First-principles data

vdW-DF gives NbTaHfC3 (space group No. 156) ((11-20) biaxial strain, ε = -1.2%) a density of states within about 0.2 eV of the Fermi level of 0.279 states/eV per atom.

DFT-r2SCAN predicts that AlPt5 (space group No. 123) has a density of states within about 0.2 eV of the Fermi level of 1.060 states/eV per atom, a Drude plasma energy (mean over directions) of 6.280 eV, a Drude plasma energy (in the basal plane) of 6.884 eV, a resistivity times mean free path, ρλ (mean over directions) of 7.110 10⁻¹⁶ Ω m², a resistivity times mean free path, ρλ (in the basal plane) of 5.997 10⁻¹⁶ Ω m² and a resistivity times mean free path, ρλ (along c) of 11.31 10⁻¹⁶ Ω m².

DFT-r2SCAN predicts that SrRhGe3 (space group I4mm) has a density of states within about 0.2 eV of the Fermi level of 0.341 states/eV per atom.

DFT-HSE06 predicts that InAgAu4 (space group No. 12) (-1.6% uniaxial strain parallel to [001]) has a density of states within about 0.2 eV of the Fermi level of 0.267 states/eV per atom, an energy relative to the unstrained cell of 1.509 meV/atom and a uniaxial stress, positive in tension of -1.245 GPa.

DFT-r2SCAN predicts that AlBNP (space group Pmm2) has a density of states within about 0.2 eV of the Fermi level of 0.150 states/eV per atom and a mean Fermi velocity of 8.880 10⁵ m/s.

DFT-r2SCAN gives Ti3W5 (space group No. 115) (remark: doubtful) a density of states within about 0.2 eV of the Fermi level of 0.998 states/eV per atom.

AM05 gives Pd6GeSi2 (space group P-6) a density of states within about 0.2 eV of the Fermi level of 0.208 states/eV per atom.

vdW-DF3-opt1 predicts that BiSnNb6 (space group No. 200) has a density of states within about 0.2 eV of the Fermi level of 1.247 states/eV per atom.

vdW-DF-cx predicts that IrSnF6 (space group No. 148) has a density of states within about 0.2 eV of the Fermi level of 0.719 states/eV per atom.

PBEsol+SOC gives Ga2IrRuSr (space group No. 119) a density of states within about 0.2 eV of the Fermi level of 0.742 states/eV per atom.

DFT-r2SCAN gives YAu2Al2 (space group I4/mmm) a density of states within about 0.2 eV of the Fermi level of 0.446 states/eV per atom, a Drude plasma energy (mean over directions) of 6.104 eV, a Drude plasma energy (in the basal plane) of 6.347 eV, a Drude plasma energy (along c) of 5.585 eV, a resistivity times mean free path, ρλ (mean over directions) of 10.94 10⁻¹⁶ Ω m² and a resistivity times mean free path, ρλ (in the basal plane) of 9.982 10⁻¹⁶ Ω m².

HISS+SOC gives Au4Al3Ca (space group No. 123) (using the CaMg3Au4 cell parameters) a density of states within about 0.2 eV of the Fermi level of 0.254 states/eV per atom.

r²SCAN+SOC predicts that orthorhombic nickel germanide (space group No. 62) ((010) biaxial strain, ε = +1.6%) has a density of states within about 0.2 eV of the Fermi level of 0.318 states/eV per atom, an energy relative to the unstrained cell of 2.999 meV/atom and a mean in-plane stress, positive in tension of 2.368 GPa.

r²SCAN+rVV10 predicts that Al3Ni2Co (space group No. 164) has a density of states within about 0.2 eV of the Fermi level of 0.641 states/eV per atom, a Drude plasma energy (mean over directions) of 5.683 eV, a Drude plasma energy (in the basal plane) of 5.668 eV, a Drude plasma energy (along c) of 5.712 eV, a resistivity times mean free path, ρλ (mean over directions) of 7.865 10⁻¹⁶ Ω m² and a resistivity times mean free path, ρλ (in the basal plane) of 7.862 10⁻¹⁶ Ω m².

r²SCAN+D3(BJ) gives Hf3SSe4Te (space group No. 156) a density of states within about 0.2 eV of the Fermi level of 0.149 states/eV per atom.

HSE03 gives AgPd2Sr2 (space group No. 71) (+2.25% [010]/[100] shear strain) a density of states within about 0.2 eV of the Fermi level of 0.287 states/eV per atom, an energy relative to the unstrained cell of 1.303 meV/atom and a shear stress of 0.743 GPa.

LAK gives PbCdAs2 (space group No. 115) a density of states within about 0.2 eV of the Fermi level of 0.123 states/eV per atom.

DFT-r2SCAN gives Ag2Zn2Ca (space group No. 139) a density of states within about 0.2 eV of the Fermi level of 0.411 states/eV per atom, a Drude plasma energy (mean over directions) of 6.532 eV, a Drude plasma energy (in the basal plane) of 6.402 eV, a Drude plasma energy (along c) of 6.785 eV, a resistivity times mean free path, ρλ (mean over directions) of 10.73 10⁻¹⁶ Ω m² and a resistivity times mean free path, ρλ (in the basal plane) of 11.07 10⁻¹⁶ Ω m².

DFT-PBEsol gives AgSb2Sn (space group P4mm) a density of states within about 0.2 eV of the Fermi level of 0.522 states/eV per atom and a mean Fermi velocity of 8.916 10⁵ m/s.

DFT-HSE06 gives Zn2RuLa3 (space group No. 123) a density of states within about 0.2 eV of the Fermi level of 0.893 states/eV per atom.

r²SCAN+rVV10 gives Zr3CuPtNiAl3 (space group P-6) (remark: doubtful: the average over energy may be far from the value at the Fermi level itself, and can even change the other way) a density of states within about 0.2 eV of the Fermi level of 0.471 states/eV per atom.

DFT-PBEsol gives ordered Sn0.3Si0.7 (space group No. 119) (+1.5% uniaxial strain parallel to [110]) (remark: doubtful: the average over energy may be far from the value at the Fermi level itself, and can even change the other way) a density of states within about 0.2 eV of the Fermi level of 0.146 states/eV per atom.

DFT-PBEsol predicts that manganese aluminum (space group No. 123) (pressure: 5 GPa) has a density of states within about 0.2 eV of the Fermi level of 0.980 states/eV per atom, a mean Fermi velocity of 2.797 10⁵ m/s, a spin polarisation near the Fermi level of -82.57 % and a largest spin moment on one atom of 1.795 μB. When MnAl (τ, P4/mmm) at ambient pressure is measured, the ordered moment is 1.94 μB (for Mn).

rMS-RPBEl gives 1T-titanium diselenide (+1.5% [1-100]/[0001] shear strain) a density of states within about 0.2 eV of the Fermi level of 0.243 states/eV per atom and a mean Fermi velocity of 3.399 10⁵ m/s.

DFT-r2SCAN predicts that In2Ba (space group No. 74) has a density of states within about 0.2 eV of the Fermi level of 0.191 states/eV per atom.

BEEF-vdW predicts that Ga3Ir2 (space group No. 164) has a density of states within about 0.2 eV of the Fermi level of 0.564 states/eV per atom, a shear modulus (Hill average) of 45.66 GPa, a Young's modulus (Hill average) of 124.6 GPa, an elastic constant C11 of 215.2 GPa, an elastic constant C12 of 116.7 GPa and an elastic constant C13 of 116.8 GPa.

DFT-r2SCAN predicts that Sn2La4Ca2AsN (space group No. 139) has a density of states within about 0.2 eV of the Fermi level of 0.586 states/eV per atom.

LDA (VWN) predicts that SnCuRuTi (space group No. 119) has a density of states within about 0.2 eV of the Fermi level of 1.012 states/eV per atom and a mean Fermi velocity of 1.743 10⁵ m/s.

SCAN+rVV10 gives SnTaBa2O6 (space group No. 225) a density of states within about 0.2 eV of the Fermi level of 0.189 states/eV per atom.

DFT-r2SCAN predicts that TiVGe (space group P4/nmm) (+2.4% shear strain between [001] and [110]) has a density of states within about 0.2 eV of the Fermi level of 0.530 states/eV per atom, a Drude plasma energy (mean over directions) of 3.810 eV, a resistivity times mean free path, ρλ (mean over directions) of 13.73 10⁻¹⁶ Ω m², an energy relative to the unstrained cell of 2.513 meV/atom and a shear stress of 2.242 GPa.

DFT-HSE06 predicts that AlMgAu6 (space group No. 225) has a density of states within about 0.2 eV of the Fermi level of 0.256 states/eV per atom.

LAK gives Zn4Ag3Pt (space group No. 123) a density of states within about 0.2 eV of the Fermi level of 0.265 states/eV per atom.